DFT results

crystal; space group; system; theory; remark; result
ilmenite-type MgGeO3; R-3; interstitial O; HSE; -; "charge-state transition level (2+/+) referenced to the VBM 0.77 eV; charge-state transition level (2+/+) under the CBM 5.16 eV; charge-state transition level (+/0) referenced to the VBM 1.52 eV; charge-state transition level (+/0) under the CBM 4.42 eV; charge-state transition level (0/2−) referenced to the VBM 4.34 eV; charge-state transition level (0/2−) under the CBM 1.59 eV"
trigonal ordered CuGa0.5Al0.5O2; P-3m1; (10-11)-oriented surface, a half-occupied layer of Ga termination above O; r²SCAN; -; direction-averaged surface stress (tensile positive) 0.6 N/m
pyrite-type platinum diantimonide; Pa-3; (110)-oriented surface, a half-occupied layer of Sb termination above PtSb; r²SCAN; -; shift of the outer Sb atoms toward the vacuum, relative to the slab midplane -0.01 Å
orthorhombic Sr2ZrO4; Pbam; Fe incorporated on the Zr sublattice (Fe(Zr)); r2SCAN with HSE06 band edges; further charges may be stable; "charge-state transition level (+/0) referenced to the VBM 1.19 eV; charge-state transition level (+/0) under the CBM 3.92 eV; charge-state transition level (0/−) referenced to the VBM 2.04 eV; charge-state transition level (0/−) under the CBM 3.08 eV; charge-state transition level (−/2−) referenced to the VBM 3.56 eV; charge-state transition level (−/2−) under the CBM 1.55 eV"
L12 ZrRh3; Pm-3m; (110) surface, ending in 2 Rh over ZrRh; r²SCAN; -; work function 4.37 eV
orthorhombic Ta2NbO7F; Cmmm; (120)-oriented surface, O termination above TaO; r²SCAN; -; "filled surface-state position with respect to the VB maximum 0.33 eV; direction-averaged surface stress (tensile positive) 2.0 N/m"
monoclinic BaCaGaF7; P2/c; (001)-oriented surface, 3 F termination above Ba, from the bulk band edges; HSE; -; electron affinity χ 0.26 eV
cubic Zr3SnO8; P-43m; (211)-oriented surface, a half-occupied layer of O termination above O, ZrSnO (out of ZrSnO2) and 2 Zr, from the bulk band edges; r²SCAN; -; IP 7.97 eV
CaCo3(P2O7)2; P21/c; (10-1) surface, ending in half a plane of O over Co, O (out of PO), O, P (out of PO), half a plane of O and O, from the bulk band edges; r2SCAN+U; -; electron affinity χ 3.57 eV
orthorhombic Ba3Sb2O; Pbam; (110)-oriented surface, Ba termination above O; r2SCAN+rVV10; -; work function 3.52 eV
moganite (silicon dioxide); -; P incorporated on the Si sublattice (P(Si)), 8f site at (0.17, 0.25, 0.15); HSE; -; "charge-state transition level (+/−) referenced to the VBM 6.10 eV; charge-state transition level (+/−) under the CBM 1.67 eV"
trigonal barium zinc niobate; P-3m1; antisite Nb on the Zn sublattice (Nb(Zn)); r2SCAN with HSE06 band edges; further charges may be stable; "number of unpaired spins in charge state +3 0.00; number of unpaired spins in charge state 0 3"